Simulation summary

We ran DFT (r2SCAN) on monoclinic Au3Cu7 (space group C2/m, no. 12) and found that its density of states within about 0.2 eV of the Fermi level is 0.270 states/eV per atom.
When monoclinic Zr8Co2N (space group C2/m, no. 12) (-2.4% axial strain in the [010] direction) is calculated with DFT (r2SCAN), the longest distance from Zr to its first shell of neighbours is 2.594 Å and the mean transverse strain is 0.734 %.
We ran PET-MAD-S 1.6 (machine-learned potential) on hexagonal ordered Cs2RbSb0.5P0.5 (space group P-6m2, no. 187) (cell parameters taken from Cs4K2SbP) and found that its shear modulus (Hill average) is 5.62 GPa, its Young's modulus (Hill average) is 14.75 GPa, its elastic constant C11 is 22.81 GPa, its elastic constant C12 is 13.87 GPa, its elastic constant C13 is 6.40 GPa and its elastic constant C33 is 20.16 GPa.
When monoclinic cobalt phosphoselenide (space group P21/c, no. 14) is calculated with PET-OMat-S (machine-learned potential), the bulk modulus is 134 GPa.
When Y3TaO7 (space group Cmcm) is calculated with DFT (LDA) (remark: doubtful: it includes the strain energy of another functional's geometry), the formation energy is -3.88 eV per atom.
We ran DFT (r2SCAN) on orthorhombic PbCd2SSe2 (space group Imm2, no. 44) and found that its formation energy is -0.64 eV per atom.
We ran PET-MAD-S 1.6 (machine-learned potential) on orthorhombic CuAu3Ag2In4Sn2 (space group Amm2, no. 38) and found that its shear modulus (Hill average) is 16.21 GPa, its Young's modulus (Hill average) is 45.24 GPa, its highest zone-centre vibration of the computed cell is 171.3 cm⁻¹, its energy relative to the Fmm2 order is 1.290 meV/atom, its Poisson's ratio (Hill average) is 0.395 and its longitudinal speed of sound in a polycrystal is 3.101 km/s.
We ran hybrid DFT (HSE06) on triclinic ordered MoOI0.5Cl3.5 (space group P1, no. 1) (at a pressure of 2 GPa) and found that its computed smallest direct gap is 1.176 eV.